Simulation summary

1. Im-3m tantalum (110) on Cm InGa3N4 (010) [wurtzite (11-20)]: r2SCAN+rVV10 shortest film–substrate distance 1.97 angstrom, interfacial dipole shift 0.684 eV
2. Fm-3m MgO(100) on I41/amd BaCu2O2(101): r2SCAN+rVV10 with HSE06 band edges VBO (MgO − BaCu2O2) -1.28 eV, CBO (MgO − BaCu2O2) 2.83 eV